Computed values

PBEsol gives Sn8STe7 [Pmmm] a ΔHf of -0.29 eV atom⁻¹.